DFT results

With PBEsol on r²SCAN+rVV10 geometries, we obtain for an M-phase (P21/c) HfO$_2$ ($\bar{1}$11) film with 6 layers of metal ions and vacuum on both sides (with 2 H2O taken up on each face, doped with 1 Si for Hf per 44 Å² cell, dopants in the second cation layer) (remark: the same calculation in r2SCAN+rVV10 missed its lab check) a silicon segregation energy ΔE$_{seg}$ (zero at the film center, negative = more stable) of -0.106 eV per Si.